cubic LaAgAuSn in F$\bar{4}$3m by r2SCAN => La 5d contribution to N(E$_{F}$) in states per eV per La atom 0.49, La 4f contribution to N(E$_{F}$) in states per eV per La atom 0.16, Ag 4d contribution to N(E$_{F}$) in states per eV per Ag atom 0.029, Au 5d contribution to N(E$_{F}$) in states per eV per Au atom 0.080, Sn 5s contribution to N(E$_{F}$) in states per eV per Sn atom 0.077, Sn 5p contribution to N(E$_{F}$) in states per eV per Sn atom 0.44